HISS predicts that Ni2Li in P-3m1 has a theoretical band gap of 0.00 eV. M06-SX predicts that K2FeGeTe4 in I-42m (uniaxial strain ∥ [001]: +0.5%) has a theoretical band gap of 1.17 eV. DFT-r2SCAN gives Ca2CdO3 in Immm a theoretical band gap of 2.66 eV. DFT-r2SCAN predicts that HfZrTiTeO5 in P1 has a theoretical band gap of 1.77 eV. DFT (LDA) predicts that AgSc2AsSe2 in I-4m2 has a theoretical band gap of 0.86 eV. DFT-r2SCAN gives eta-manganese(II) nitride in I4/mmm (biaxially strained by +3% in the (001) plane) a theoretical band gap of 0.00 eV. DFT-HSE06 gives AgSnGaF6 in P3 (biaxially strained by +3% in the (0001) plane) a theoretical band gap of 5.00 eV. N12 gives SrCa3Ag6Ga2 in R3m a theoretical band gap of 0.00 eV. GFN1-xTB (tight binding) predicts that Ge3C in P6_3mc has a theoretical band gap of 0.00 eV. B3LYP predicts that Cu2GeSSe2 in Cmc2_1 has a theoretical band gap of 1.26 eV. DFT-r2SCAN predicts that Ba2OPo in P4/nmm has a theoretical band gap of 2.06 eV. HISS gives RaS2 in C2/c a theoretical band gap of 3.43 eV. DFT-HSE06 predicts that Mn4CP in I422 (remark: doubtful: it relaxed to a cell whose proportions differ from the given one's by over 8%) has a theoretical band gap of 0.00 eV. DFT-HSE06 gives B2 CoFe in Pm-3m (-1% biaxial strain in the (111) plane) a theoretical band gap of 0.00 eV. Measurements on unstrained CoFe (phase not stated) find a band gap of 0 eV (metallic, no gap). HISS+SOC gives Cs3Rb5Te4 in Pm a theoretical band gap of 2.54 eV. HSEsol predicts that Sc6SiGe2Se3 in C2/m has a theoretical band gap of 0.00 eV. DFT-HSE06 predicts that ZnGeN2 in I-42d (+0.5% biaxial strain in the (001) plane) has a theoretical band gap of 2.96 eV. When unstrained ZnGeN2 (Pna21) is measured, the band gap is 3.2 eV. DFT-PBEsol predicts that magnesium cyanamide in I-4m2 has a theoretical band gap of 3.74 eV. DFT (LDA) gives MgSnPBi in I2_12_12_1 a theoretical band gap of 0.00 eV. revM11 predicts that K3CuO2 in Ibam has a theoretical band gap of 7.92 eV. DFT-HSE06 gives Ge2Se3S in Fmm2 a theoretical band gap of 0.00 eV. HSE12+SOC gives Ca6PtAg in Amm2 a theoretical band gap of 0.00 eV. DFT-HSE06 gives Na3InP2O8 in C2/m a theoretical band gap of 5.37 eV. DFT-HSE06 gives Sb3S2 in I4/mmm a theoretical band gap of 0.00 eV. DD-RSH-CAM predicts that MgZnTe2 in P-4m2 (+1% biaxial strain in the (100) plane) has a theoretical band gap of 2.65 eV. GW (G0W0@r2SCAN) predicts that NaRb2TlCl6 in R-3 has a theoretical band gap of 4.58 eV. HISS predicts that gadolinium vanadate in P4/nbm has a theoretical band gap of 4.61 eV. OFR2 predicts that Y4MoAl3 in I4/mmm has a theoretical band gap of 0.00 eV. HISS predicts that NaIrS2 in R3m has a theoretical band gap of 2.65 eV. DFT-PBEsol gives Ag2SnPbBr6 in Cm a theoretical band gap of 2.15 eV. DFT-HSE06 gives Cs2NaCaF6 in Fm-3m (6 GPa) a theoretical band gap of 0.00 eV. DFT-PBEsol predicts that copper metavanadate in P-1 (+1% strain along the [001] axis, no transverse cell relaxation) has a theoretical band gap of 0.54 eV.